| Crystal | System | Functional | Remark | Result |
|---|---|---|---|---|
| one Cl2 molecule on freestanding O-doped porous graphene (pore of one missing six-atom ring, 6 substitutional O atoms at the rim) | - | HSE06-D3(BJ) on r2SCAN+rVV10 geometries | r2SCAN+rVV10 missed its lab check on the few such cases measured | E(physisorbed system) − E(clean surface) − E(free adsorbate) -0.248 eV; energy of the local minimum inside the opening referenced to the gas-phase species 0.214 eV |
| AlCl3 adsorbate on a bare m-WO3(001) slab | not dissociated, surface concentration 0.92E14 cm-2 | ωB97M-V//r2SCAN+rVV10 | not checked against measurements | adsorption energy referenced to half a gas-phase Al2Cl6 molecule -1.35 eV |
| clean GaAs(111)B-2×2 | reaction GaCl(g) → GaCl* (adsorption of a growth species), 1.66 nm² cell | HSE06-D3(BJ)//r2SCAN+rVV10 | not checked against measurements; a bond of the slab itself opens | adsorption energy E_ads (negative if bound) -1.31 eV |
| AlCl3 on a clean silicon (100) surface, p(2×2) reconstruction with asymmetric (buckled) dimers | not dissociated, surface concentration 0.85E14 cm-2 | HSE06-D3//r2SCAN+rVV10 | the same calculation in r2SCAN+rVV10 missed its lab check | adsorption energy referenced to half a gas-phase Al2Cl6 molecule -1.67 eV |
| AlCl3 adsorbed on α-cristobalite SiO2(101) with 4.9 Si-H per nm² | not dissociated, surface concentration 0.61E14 cm-2 | rev-vdW-DF2//r2SCAN+rVV10 | not checked against measurements | adsorption energy referenced to half a gas-phase Al2Cl6 molecule -0.19 eV |
| AlCl3 adsorbed on bare rutile TiO2(110) | coverage 0.87 per nm², intact | HSE06-D3//r2SCAN+rVV10 | not checked against measurements; depends on the slab's thickness | adsorption energy referenced to half a gas-phase Al2Cl6 molecule -2.12 eV |
| TMA/GaN(10-10) (clean surface) | not dissociated, surface concentration 1.01E14 cm-2 | RPBE-D3//r2SCAN+rVV10 | not checked against measurements; partly dissociated, with a bond stretched by over 18%; at best metastable, as a reacted form is lower in r2SCAN+rVV10 | adsorption energy referenced to half a gas-phase Al2Me6 dimer -1.69 eV |
| one HF molecule on free-standing monolayer 1H-MoS2 with one S vacancy in the upper face | - | rev-vdW-DF2 on r2SCAN+rVV10 geometries | r2SCAN+rVV10 missed its lab check on the few such cases measured | adsorption energy (in its physisorption well on the upper side, negative if bound) -0.202 eV |
| AlMe2Cl adsorbed on bare α-Al2O3(1-102) | not dissociated, surface concentration 0.82E14 cm-2 | RPBE-D3//r2SCAN+rVV10 | not checked against measurements | ΔE_ads relative to ½ [Al(CH3)2Cl]2(g) -2.02 eV |
| trimethylaluminum on Ge(100)(2×1) with each dimer atom capped by one Cl | not dissociated, surface concentration 0.78E14 cm-2 | r2SCAN+rVV10 in VASP | not checked against measurements; at best metastable, as a reacted form is lower in r2SCAN+rVV10 | adsorption energy referenced to half a gas-phase Al2Me6 dimer 0.17 eV |
| atomic O on the Al/Ni-terminated NiAl(110) surface | 1.4 O atoms/nm², most stable site | RPBE on rescaled rev-vdW-DF2 geometries | the same calculation in rev-vdW-DF2 missed its lab check on pure metals | O adsorption energy E_ads referenced to gas-phase H2O minus H2 (negative values are exothermic) -0.45 eV |
| AlMe2Cl adsorbed on hydroxylated MgO(111), with 13.1 bridging OH per nm² | not dissociated, surface concentration 1.09E14 cm-2 | rev-vdW-DF2//r2SCAN+rVV10 | not checked against measurements | ΔE_ads relative to ½ [Al(CH3)2Cl]2(g) -1.21 eV |
| AlMe3 adsorbed on AlN(0001), with three F for every four top Al atoms | coverage 1.00 per nm², intact | r2SCAN+rVV10 | not checked against measurements; the slab has an unscreened polarization field; a bond of the surface opens | adsorption energy referenced to half a gas-phase Al2Me6 dimer -2.93 eV |
| AlMe2Cl adsorbed on β-Si3N4(0001) with 6.0 Si-H and 6.0 NH per nm² | not dissociated, surface concentration 0.67E14 cm-2 | rev-vdW-DF2//r2SCAN+rVV10 | not checked against measurements | ΔE_ads relative to ½ [Al(CH3)2Cl]2(g) -0.38 eV |
| atomic O on the ferromagnetic Ni(111) surface | most favorable site, 2.1 O atoms nm⁻² | BEEF-vdW on rescaled rev-vdW-DF2 geometries | the same calculation in rev-vdW-DF2 missed its lab check on pure metals | O adsorption energy E_ads referenced to gas-phase H2O minus H2 (negative values are exothermic) 0.11 eV |
| AlMe3 adsorbed on bare tetragonal SrTiO3(001), TiO2-ended | not dissociated, surface concentration 0.83E14 cm-2 | rev-vdW-DF2//r2SCAN+rVV10 | not checked against measurements; the real surface's reconstruction is left out; at best metastable, as a reacted form is lower in r2SCAN+rVV10 | adsorption energy referenced to half a gas-phase Al2Me6 dimer -1.59 eV |